First-principles data

We ran GGA-PBEsol on a sheet of NbSSe and found that its density of states N(E) averaged over approximately EF ± 0.2 eV is 0.889 states/eV per atom and its average in-plane Young's modulus of the sheet is 90.23 N/m.
When CrFeP2 in P-3m1 is calculated with MACE-MPA-0 (machine-learned potential), the E_f is -0.4 eV atom⁻¹.
When ordered AlSb₀.₇₅As₀.₂₅ in P4̄3m, #215 is calculated with DFT-LDA, the theoretical direct band gap is 1.087 eV.
When SnOsTe in Pmn2₁, #31 is calculated with GGA-PBEsol, the crystal density is 11.15 g/cm^3, the average nearest-neighbor distance is 2.620 Å, the lattice parameter a is 3.220 Å, the unit-cell edge length b is 6.023 Å, the cell length c is 6.705 Å and the mean bond length between the Te site and its 4 nearest neighbours is 2.711 Å.
We ran r2SCAN meta-GGA on ordered Ta₀.₆Nb₀.₄C in R3̄m, #166 (+1% biaxial strain in the (0001) plane, other dimensions held) and found that its theoretical electronic band gap is 0.0 eV.
When Al₂Cu in I4/mmm, #139 is calculated with GGA-PBEsol, the density of states N(E) averaged over approximately EF ± 0.2 eV is 0.364 states/eV per atom and the Fermi-surface average of vF is 11.43 10⁵ m/s.
We ran r2SCAN meta-GGA on V₃Sb₂ in R3̄m, #166 (-1% biaxial strain in the (0001) plane) and found that its density of states N(E) averaged over approximately EF ± 0.2 eV is 0.758 states/eV per atom, its energy difference ΔE with respect to the unstrained lattice is 3.442 meV per atom and its half-trace of the in-plane stress tensor (compression negative) is -3.154 GPa.
When RuCo2 in P-3m1 is calculated with GGA-PBEsol (remark: not the ground state), the density of states N(E) averaged over approximately EF ± 0.2 eV is 1.424 states/eV per atom, the Fermi-surface average of vF is 3.306 10⁵ m/s, the spin polarization P close to the Fermi level is -22.83 %, the highest spin moment of any atom is 1.348 μB, the Drude plasma energy ħω_p averaged over directions is 7.411 eV and the basal-plane Drude plasma energy ħω_p is 7.777 eV.
When ordered Sn₀.₂₅Ge₀.₁₂₅Si₀.₆₂₅ in Cm, #8 is calculated with GGA-PBE (remark: without LO-TO splitting), the ω_max(Γ) is 429 1/cm.
We ran GGA-PBEsol on Cd₄CsP₃ in R3̄m, #166 and found that its E_f is -0.2 eV atom⁻¹.
When Ni₂RuSi₆ in Immm, #71 is calculated with GGA-PBEsol, the E_f is -0.5 eV atom⁻¹.
When ordered Ge₀.₅Si₀.₅O₂ in P321, #150 is calculated with r2SCAN meta-GGA, the effective mass of electrons is 0.57 m₀.